r²SCAN gives Gd₃As₂Te (space group P3̄m1) a formation energy of -1.75 eV atom⁻¹.